1. the reaction Al(CH3)2Cl* → Al(CH3)Cl* + CH3* on Al-terminated Al3Ti(110) precovered with 3.6 N(CH3)2 per nm², 1.4 nm² cell: r2SCAN+rVV10//rev-vdW-DF2 (remark: the same calculation in rev-vdW-DF2 missed its lab check on clean surfaces' barriers; an adsorbed state may be short-lived; the layer rearranges into a higher form than its reference, and a lower one may exist; no saddle, as the path falls straight to the products) forward barrier on the proposed reaction coordinate, measured from the adsorbed reactant 0.12 eV
2. MoO2I(ads) → MoO2(ads) + I(ads) on Si-terminated Mo5Si3(110): r2SCAN+rVV10//rev-vdW-DF2 (remark: the same calculation in rev-vdW-DF2 missed its lab check; an earlier saddle may be higher; no saddle, and the path may rise further) forward barrier on the proposed reaction coordinate, measured from the adsorbed reactant 0.37 eV
3. the reaction TiCpCl3* → TiCl3* + (Cp)* on Al-terminated γ-TiAl(110) precovered with 3.7 CH3CH(CH2)CH3 per nm², 1.37 nm² cell: rev-vdW-DF2 (remark: this method missed its lab check on clean surfaces' barriers; the surface itself rearranges; the layer rearranges into a higher form than its reference, and a lower one may exist; may include a further rebuilding of the surface; no saddle, and the path may rise further) forward barrier on the proposed reaction coordinate, measured from the adsorbed reactant 1.66 eV, barrier along the proposed path, relative to the gas-phase reactant 1.14 eV
4. the reaction RhCl(PF3)2* → Rh(PF3)2* + Cl* on Rh(211) precovered with 4.5 Si per nm², 1.78 nm² cell: rev-vdW-DF2 (remark: this method missed its lab check on clean surfaces' barriers; a bond is so stretched that an adsorbate may be little more than its pieces; it may split as it lands; the barrier may be far too high, as the path may not begin at the reactant's lowest pose; the barrier may be far too high, as the top wasn't joined to the reactant; no saddle, as the path falls straight to the products) forward barrier on the proposed reaction coordinate, measured from the adsorbed reactant 0.28 eV